With Hartree-Fock, we obtain for Sr5MgO6 [C2/m, monoclinic] a calculated band gap of 13.03 eV.
With DFT (PBEsol), we obtain for Zn8SeTe7 [P3m1, trigonal] a volume of 27.2 Å³ per atom.